Computed values

Sc4GaB2N7 (Cm) was studied in DFT (PBE), where its ⟨dNN⟩ (Ga site, 3-fold coordination) equals 1.879 Å.